First-principles data

CN4Ta2W3 in #156 by r2SCAN+D3(BJ) => volume per atom 10 Å³ per atom
AgS4Sr2Y in #10 by SevenNet-l3i5 (machine-learned potential) => volume per atom 25 Å³ per atom
Ba2AlTaO6 in Fm-3m by OFR2 => volume per atom 13 Å³ per atom
Al3AsP2 in #119, (001) biaxial strain, ε = +2% by PET-OMAD-S+D3(BJ) (machine-learned potential) => volume per atom 21 Å³ per atom